First-principles data

Calculations on Ga substituting for Ge (next to 2 Ge and 2 Si) in Ge2Si4C (Cm) (8.33% Ga) with r2SCAN yield a near-Fermi-level density of states (DOS, window half-width ≈ 0.4 eV) of 0.063 states/eV per atom.
Calculations on B substituting for C in TiMoC2 (R-3m) (1 in 14) with PBEsol yield a near-Fermi-level density of states (DOS, window half-width ≈ 0.4 eV) of 0.349 states/eV per atom.
With r²SCAN+SOC, we obtain for S_N (next to 2 Hf, 1 Ti and 3 Zr) in ordered Hf0.25Zr0.5Ti0.25N (P2/m) (doped with 25% sulfur) a near-Fermi-level density of states (DOS, window half-width ≈ 0.4 eV) of 0.339 states/eV per atom.
Calculations on a neutral Ti vacancy (11-fold site) in Ti5Ga4 (P63/mcm) (36-atom cell) with r²SCAN+SOC yield a near-Fermi-level density of states (DOS, window half-width ≈ 0.4 eV) of 0.919 states/eV per atom.
Calculations on Zn_Ni (site 2 of 2) in CoNi4Si10 (Immm) (site fraction 1/8) with r2SCAN yield a near-Fermi-level density of states (DOS, window half-width ≈ 0.4 eV) of 0.251 states/eV per atom.
Calculations on a neutral Ru vacancy in RuCuAl4 (R-3m) (24-atom cell) with r2SCAN yield a near-Fermi-level density of states (DOS, window half-width ≈ 0.4 eV) of 0.381 states/eV per atom.
Calculations on Al_Zn (next to 3 Au) in Mg2AuAgZn2 (P-6m2) (site fraction 1/12) with PBEsol yield a near-Fermi-level density of states (DOS, window half-width ≈ 0.4 eV) of 0.263 states/eV per atom.
With vdW-DF-cx, we obtain for Be2Mn (P63/mmc) a near-Fermi-level density of states (DOS, window half-width ≈ 0.4 eV) of 0.636 states/eV per atom.
With PBE, we obtain for neutral Ga_Au in AuGaO2 (P6_3/mmc) (32-atom simulation cell) a near-Fermi-level density of states (DOS, window half-width ≈ 0.4 eV) of 0.047 states/eV per atom.
With r2SCAN, we obtain for HfTi2N3 (P-3m1) a near-Fermi-level density of states (DOS, window half-width ≈ 0.4 eV) of 0.362 states/eV per atom.
Calculations on Ga_Si (site 3 of 3) in Ta2Si3C5 (R3m) (doped with 16.7% gallium) with WC yield a near-Fermi-level density of states (DOS, window half-width ≈ 0.4 eV) of 0.267 states/eV per atom.
Calculations on Zn_Al in Zr10Al3Sb3 (P-62m) (site fraction 1/6) with PBE yield a near-Fermi-level density of states (DOS, window half-width ≈ 0.4 eV) of 0.688 states/eV per atom.
Calculations on a neutral Li vacancy in LiMg (Amm2) (under -1.5% of biaxial strain in the (10-10) plane, 32-atom cell) with PBE+D3(BJ) yield a near-Fermi-level density of states (DOS, window half-width ≈ 0.4 eV) of 0.450 states/eV per atom.
Calculations on neutral V_Si (site 1 of 2) in PtPdSi2 (P2_1/m) (32-atom simulation cell) with PBEsol yield a near-Fermi-level density of states (DOS, window half-width ≈ 0.4 eV) of 0.231 states/eV per atom.
With LDA+U, we obtain for LaCo2Ge2 (I4/mmm) a near-Fermi-level density of states (DOS, window half-width ≈ 0.4 eV) of 0.885 states/eV per atom.
With r2SCAN, we obtain for rhombohedral Sb (R-3m) (remark: doubtful) a near-Fermi-level density of states (DOS, window half-width ≈ 0.4 eV) of 0.140 states/eV per atom.
Calculations on Ru substituting for Ir (site 2 of 2) in PaIr3 (P4/mmm) (under +2.4% of biaxial strain in the (001) plane, 1 in 24) with r2SCAN yield a near-Fermi-level density of states (DOS, window half-width ≈ 0.4 eV) of 0.529 states/eV per atom.
Calculations on NbPS (Immm) with r2SCAN yield a near-Fermi-level density of states (DOS, window half-width ≈ 0.4 eV) of 0.444 states/eV per atom.
With r2SCAN, we obtain for a neutral Se vacancy in TiMoS2Se2 (P-6m2) (24-atom cell) (remark: doubtful) a near-Fermi-level density of states (DOS, window half-width ≈ 0.4 eV) of 0.372 states/eV per atom.
Calculations on molybdenum mononitride (MoN) (P6_3/mmc) ((0001) biaxial strain, ε∥ = -0.8%) with LDA yield a near-Fermi-level density of states (DOS, window half-width ≈ 0.4 eV) of 0.403 states/eV per atom.
Calculations on Ga substituting for Al in CaAl2Si2 (P-3m1) (8.33% Ga) with PBE+D3 yield a near-Fermi-level density of states (DOS, window half-width ≈ 0.4 eV) of 0.134 states/eV per atom.
With BLYP, we obtain for LiAg2 (P2/m) a near-Fermi-level density of states (DOS, window half-width ≈ 0.4 eV) of 0.260 states/eV per atom.
With r²SCAN+D3(BJ), we obtain for a 2D form of Sn2GeTe6 a near-Fermi-level density of states (DOS, window half-width ≈ 0.4 eV) of 0.483 states/eV per atom.
Calculations on a neutral Nb vacancy in WNbSe2Te2 (P3m1) (24-atom cell) with optB88-vdW yield a near-Fermi-level density of states (DOS, window half-width ≈ 0.4 eV) of 0.296 states/eV per atom.